First-principles data

Within r2SCAN fit to orders, Monte Carlo, rhombohedral AlCr3Mg2S8 (R-3m, rhombohedral) (transition: Néel) is found to have a Néel temperature TN from a fit to the energies of magnetic orderings of 94 K.